Simulation summary

- RhIrZn2 (Fm-3m): r2SCAN mean Bader basin volume (Rh) 15.6 Å³, mean Bader basin volume (Ir) 18.2 Å³, mean Bader basin volume (Zn) 9.9 Å³
- HfZr3Au2 (P4mm): r2SCAN wavelength (dip in reflectance) 520 nm, reflectance (dip in reflectance) 54 %
- KBiW2O8 (C2/c): r2SCAN field gradient Vzz (K) -0.41 ×10²¹ V/m², field gradient's asymmetry (K) 0.46, quadrupole coupling size (K) 0.597 MHz, highest NQR line (K) 0.309 MHz, field gradient Vzz (Bi) 14.4 ×10²¹ V/m², field gradient's asymmetry (Bi) 0.11
- Ca2Pt2Si3 (Cmcm): r2SCAN reflectance (450 nm) 43 %, reflectance (550 nm) 43 %, reflectance (633 nm) 43 %, reflectance (650 nm) 43 %